First-principles data

We ran vdW-DF-cx on orthorhombic TiOCl (No. 59) and found that its Ti spin moment is 0.00 Bohr magnetons.